Computed values

crystal; space group; system; functional; ΔE_sub [eV]
tetragonal SnAg3Ba; I4mm; zinc-for-silver substitution (ZnAg) (5-fold site), 1 in every 15 substituted; r2SCAN+D3(BJ); -0.28